| formula | space group | system | method | remark | electron band mass [mₑ] |
|---|---|---|---|---|---|
| ZnAl2O4 (zinc aluminate) | Cmcm | - | PBEsol | - | 0.33 |
| Li2YO6I | R-3 | - | PBEsol | - | 1.02 |
| Rb4Li4SeSTe2 | I4mm | - | PBEsol | - | 0.26 |
| CaMgSbI | R-3m | - | rVV10 | - | 0.37 |
| USeO5 | P21/m | nanosheet, 2 layers | r²SCAN+D3(BJ)-ATM | doubtful | 8.88 |
| Tl3AgH4 | Imm2 | - | EV93 | - | 0.36 |
| Ca4SnGeTe6 | C2/m | - | LDA | doubtful | 0.11 |
| YPSe4 | P-1 | nanosheet, 1 layer | r²SCAN+D3(BJ) | - | 0.88 |
| MgTeMoO6 | P21212 | - | EV93 | doubtful | 1.75 |
| LaBiPbSnO6 | R3 | - | OFR2 | - | 0.83 |
| H3OBr | R3m | nanosheet, 3 layers | TASK | doubtful: the result may have an error that comes from the set-up or the analysis | 0.84 |
| Cs3K2AgSb2 | R-3m | - | LDA | - | 0.16 |
| BaSr3O3 | R3m | - | PBEsol | - | 0.30 |
| Ca3HfTi2Ir3Ga3 | Imm2 | - | r2SCAN | doubtful | 0.97 |
| Bi2Sb4SeTe8 | C2/m | nanosheet, 2 layers | HSE06+D3(BJ) | - | 0.10 |
| Rb2AsOF5 | I4mm | - | OFR2 | - | 0.83 |
| LaH2I | P-3m1 | sheet, 1 layer | LDA (VWN) | - | 1.48 |
| ordered RbI1.75Cl0.25 | Amm2 | - | LDA | - | 0.59 |
| Li3PS3O | Cm | - | PBEsol | - | 0.75 |
| Sb4S2SeTe3 | Cm | sheet, 1 layer | rVV10 | - | 0.12 |
| CuAsO2 | P-1 | - | r²SCAN+D3(BJ) | - | 1.03 |
| RbKMgSnTe4 | I222 | - | PBEsol | - | 0.34 |
| SiBiTe3 | P-31m | sheet, 2 layers | HSE06+D3 | - | 0.13 |
| CuInSTe | Cc | - | r2SCAN | - | 0.07 |